DFT results

We ran r2SCAN on solute Sb atoms in niobium(III) nitride (NbN) (#187) (element-rich limits at μ$_{i}$ = μ$_{i}$(pure element) or where a vacancy formation energy reaches zero, other compounds neglected) (remark: this method missed its lab check) and found that its activation energy for Nb-vacancy-mediated diffusion at equilibrium under Nb-rich conditions, referenced to the most stable site is 6.43 eV and its activation energy for Nb-vacancy-mediated diffusion at equilibrium under N-rich conditions, referenced to the most stable site is 3.78 eV.